{"formula": "Na2As2Se5", "sg": "C2/m", "xc": "r²SCAN+rVV10 shifted to the HSE06 gap", "refractive index n (λ = 589 nm)": 3.00}
{"formula": "Ba8PdPtAu2", "sg": "P2/m", "case": "197Au Mössbauer spectrum", "xc": "DFT (r2SCAN)", "quadrupolar splitting for Au [mm/s]": 1.00, "principal component of the electric field gradient at the gold site [×10²¹ V/m²]": 8.85, "quadrupole asymmetry parameter for gold": 0.62}
{"formula": "inverse perovskite K3AuO(100) grown on scheelite-type CaWO4(001)", "xc": "r²SCAN+rVV10", "work of separation [J/m²]": 1.24, "shortest interatomic distance across the interface [angstrom]": 2.25, "interface dipole (ID) [eV]": -2.64}
{"formula": "AuCrSnSe3", "sg": "Cmcm", "xc": "DFT (r2SCAN)", "principal component of the electric field gradient at the gold site [×10²¹ V/m²]": -35.8, "quadrupole asymmetry parameter for gold": 0.07, "magnitude of the Au quadrupole coupling constant [MHz]": 473, "highest zero-field quadrupole resonance frequency of the Au nuclei [MHz]": 237}
{"formula": "Au(O2)F", "sg": "C2221", "xc": "r²SCAN+rVV10", "principal component of the electric field gradient at the gold site [×10²¹ V/m²]": 7.34, "quadrupole asymmetry parameter for gold": 0.87, "magnitude of the Au quadrupole coupling constant [MHz]": 97.1, "highest zero-field quadrupole resonance frequency of the Au nuclei [MHz]": 54.3}
{"formula": "CsBa2Nb3O10", "sg": "P4/mmm", "xc": "r²SCAN+SOC", "900 K intrinsic carrier concentration [per cm³]": 1.2e+15}
{"formula": "melt-quenched amorphous Fe–Ga–B (56 at.% Fe, 9 at.% Ga and 35 at.% B)", "xc": "DFT (r2SCAN)", "remark": "a learned potential made the glass; the density missed its lab check", "E [GPa]": 171.259}
{"formula": "Sc11Nb3O24", "sg": "P1", "case": "tungsten atom occupying a niobium lattice site, site 1a at 0.61 0.08 0.78, in the growth that favours it most", "xc": "r²SCAN with HSE06 band edges", "remark": "further charges may be stable", "defect formation energy at mid-gap [eV]": -1.05}
{"formula": "LiAu3TiTe4", "sg": "P-43m", "case": "197Au Mössbauer spectrum", "xc": "r²SCAN+rVV10", "quadrupolar splitting for Au [mm/s]": -0.94, "principal component of the electric field gradient at the gold site [×10²¹ V/m²]": -8.85, "quadrupole asymmetry parameter for gold": 0.00}
{"formula": "CaAuSi", "sg": "P63/mmc", "xc": "DFT (r2SCAN)", "magnitude of the Au quadrupole coupling constant [MHz]": 453, "highest zero-field quadrupole resonance frequency of the Au nuclei [MHz]": 226}
{"formula": "C15H10Cl3HgN3O", "sg": "P-1", "xc": "r²SCAN+rVV10", "principal component of the electric field gradient at the mercury site [×10²¹ V/m²]": -48.5, "quadrupole asymmetry parameter for mercury": 0.66, "magnitude of the Hg quadrupole coupling constant [MHz]": 454, "highest zero-field quadrupole resonance frequency of the Hg nuclei [MHz]": 243, "quadrupole asymmetry parameter for oxygen": 0.17}
{"formula": "glassy zirconium-oxygen (33.3 at.% Zr and 66.7 at.% O)", "case": "platinum at an interstitial site, mean over sites", "xc": "hybrid DFT (HSE06)", "remark": "this method missed its lab check; a learned potential made the glass", "vertical level position in the gap measured from EV, charge change +1 to +2 [eV]": 1.06, "E_CBM − ε_vert(+1→+2) [eV]": 4.15, "vertical level position in the gap measured from EV, charge change +1 to 0 [eV]": 3.58, "E_CBM − ε_vert(+1→0) [eV]": 1.63, "vertical level position in the gap measured from EV, charge change 0 to +1 [eV]": 1.11, "E_CBM − ε_vert(0→+1) [eV]": 4.10}